Computed values

When As2 O8 Zn3 (C2/c, No. 15) is calculated with GGA-PBEsol (remark: doubtful: it includes the strain energy of another functional's geometry), the formation energy is -1.39 eV per atom.
We ran rSCAN on Ag1 In3 Ni2 (Cmmm, No. 65) (remark: doubtful: it includes the strain energy of another functional's geometry) and found that its formation energy is -0.13 eV per atom.
When Ag4 Cd2 In1 Pd1 (R-3m, No. 166) is calculated with MACE-MPA-0 (machine-learned potential), the formation energy is -0.08 eV per atom.
We ran AM05 on Ga2AlP2As (P3m1) and found that its formation energy is -0.40 eV per atom.
We ran rev-vdW-DF2 on Hf1 Si8 Ti3 Zr4 (Pm, No. 6) (remark: doubtful: it includes the strain energy of another functional's geometry) and found that its formation energy is -0.84 eV per atom.
We ran GGA-PBE on C1 Mo1 N1 Nb1 (P3m1, No. 156) (remark: doubtful: it includes the strain energy of another functional's geometry) and found that its formation energy is -0.53 eV per atom.
When Cr1 F6 Rb3 (I4/mmm, No. 139) is calculated with GGA-PBE (remark: doubtful: it includes the strain energy of another functional's geometry), the formation energy is -2.71 eV per atom.
We ran GGA-PBE on Ga3AlAs2P2 (P3m1) and found that its formation energy is -0.40 eV per atom.
When ZrZn2Ga (P4/mmm) is calculated with GGA-PBE, the formation energy is -0.43 eV per atom.
We ran r²SCAN on Ca1 O6 Sr1 Zr2 (P4/mmm, No. 123) (remark: doubtful: it includes the strain energy of another functional's geometry) and found that its formation energy is -3.52 eV per atom.
When S1 Se1 W1 (R3m, No. 160) is calculated with r2SCAN+D3(BJ), the formation energy is -0.80 eV per atom.
When Ru2PtCuAl2 (P4mm) is calculated with GGA-PBE (remark: not the ground state), the formation energy is -0.34 eV per atom.
We ran MACE-MPA-0 (machine-learned potential) on O6 Sr2 Ti1 Zr1 (Amm2, No. 38) (started as Amm2) and found that its formation energy is -3.31 eV per atom.
We ran SevenNet-l3i5 (machine-learned potential) on O6 Sn1 Sr2 Zr1 (P4/mbm, No. 127) and found that its formation energy is -2.73 eV per atom.
We ran PET-OMAD-S+D3(BJ) (machine-learned potential) on Br1 Cd2 Cl3 (P-6m2, No. 187) and found that its formation energy is -0.92 eV per atom.
When Hf1 N4 Nb3 (P-6m2, No. 187) is calculated with GGA-PBEsol, the formation energy is -1.50 eV per atom.
We ran GGA-PBE on Bi1 Ga1 Zn6 (R-3m, No. 166) and found that its formation energy is 0.12 eV per atom.
We ran r²SCAN on SnBi2Se4 (I-4m2) (remark: doubtful: it includes the strain energy of another functional's geometry) and found that its formation energy is -0.34 eV per atom.
We ran PBE+U on Be3 F9 Fe1 Na1 (P-6c2, No. 188) and found that its formation energy is -3.29 eV per atom.
When C2 Ge2 Si3 Sn1 (Pm, No. 6) is calculated with PET-MAD-S 1.6 (machine-learned potential), the formation energy is 0.27 eV per atom.
When Ga2 N1 P1 (R-3m, No. 166) is calculated with GGA-PBEsol, the formation energy is 0.08 eV per atom.
We ran LDA on Ag1 Au2 Sn1 (Pmm2, No. 25) (remark: doubtful: it includes the strain energy of another functional's geometry) and found that its formation energy is -0.07 eV per atom.
We ran GGA-PBEsol on C1 Si7 (Pm, No. 6) and found that its formation energy is 0.16 eV per atom.
When Cd1 Co1 O3 (R-3, No. 148) is calculated with GGA-PBEsol (remark: doubtful: it includes the strain energy of another functional's geometry), the formation energy is -1.03 eV per atom.
When Ti3TaAl8 (Imm2) is calculated with GGA-PBEsol, the formation energy is -0.39 eV per atom.
We ran GGA-PBE on Co1 Fe5 Si5 (C2/m, No. 12) and found that its formation energy is -0.39 eV per atom.
When NaAg2BiS4 (I-42m) is calculated with RPBE (remark: doubtful: it includes the strain energy of another functional's geometry), the formation energy is -0.15 eV per atom.
We ran PET-MAD-S 1.6 (machine-learned potential) on cubic K2SnBr6 (Fm-3m) and found that its formation energy is -1.48 eV per atom. Experimentally, K2SnBr6 (phase not stated) has a formation enthalpy of -1218 kJ/mol (298 K).
When Ag3 Cu3 Sn2 (Pm, No. 6) is calculated with MACE-MPA-0 (machine-learned potential), the formation energy is 0.05 eV per atom.
We ran PBE+U on Cu1 Na1 O4 V1 (P4322, No. 95) and found that its formation energy is -1.79 eV per atom.
When Au2Na (Fd-3m) is calculated with PET-MAD-S 1.6 (machine-learned potential), the formation energy is -0.37 eV per atom.
When Al4 As3 N1 (Pmm2, No. 25) is calculated with GGA-PBEsol, the formation energy is -0.51 eV per atom.